Calculated properties

We ran r2SCAN+rVV10 on Rb<sub>2</sub>BeHfO<sub>4</sub> (I-4, tetragonal) and found that its magnetic moment is 0.00 Bohr magnetons per atom. When Ca<sub>6</sub>HgPbO<sub>2</sub> (Fm-3m, cubic) is calculated with r²SCAN, the magnetic moment is 0.00 Bohr magnetons per atom. We ran r2SCANh on Ni2O3 (R-3) and found that its magnetic moment is 0.00 Bohr magnetons per atom. When ScCoSi (P4/nmm) is calculated with r²SCAN, the magnetic moment is 0.00 Bohr magnetons per atom. We ran r²SCAN on Ca<sub>3</sub>MgCo<sub>2</sub>Ni<sub>6</sub> (R3m, rhombohedral) and found that its magnetic moment is 0.39 Bohr magnetons per atom. When Mn<sub>2</sub>Ta<sub>2</sub>O<sub>9</sub> (P1, triclinic) is calculated with r2SCAN+U, the magnetic moment is 0.00 Bohr magnetons per atom. When TbNiSb (P6<sub>3</sub>/mmc, hexagonal) is calculated with r²SCAN (remark: 4f moments left out), the magnetic moment is 0.00 Bohr magnetons per atom. We ran r2SCAN+rVV10 on ThVB<sub>4</sub> (Cmmm, orthorhombic) and found that its magnetic moment is 0.00 Bohr magnetons per atom. We ran r2SCAN+U on Mn3Al2Si3O12 (Ia-3d) and found that its magnetic moment is 0.00 Bohr magnetons per atom. When Fe4CoRhPd2 (I4/mmm) is calculated with r²SCAN, the magnetic moment is 2.03 Bohr magnetons per atom. When Cs<sub>2</sub>AuInBr<sub>6</sub> (I4/mmm, tetragonal) is calculated with r2SCAN+rVV10, the magnetic moment is 0.00 Bohr magnetons per atom. When RbZn<sub>4</sub>SbAs<sub>2</sub> (R-3m, rhombohedral) is calculated with r²SCAN, the magnetic moment is 0.00 Bohr magnetons per atom. We ran r²SCAN on ZrTlGeTe (P4/nmm, tetragonal) and found that its magnetic moment is 0.00 Bohr magnetons per atom. We ran r²SCAN on Na3GaP2 (I-42d) and found that its magnetic moment is 0.00 Bohr magnetons per atom. We ran GGA-PBE on YCu<sub>4</sub>Al<sub>8</sub> (I4/mmm, tetragonal) and found that its magnetic moment is 0.00 Bohr magnetons per atom. When Li4CuB4 (P-3m1) is calculated with GGA-PBE, the magnetic moment is 0.00 Bohr magnetons per atom.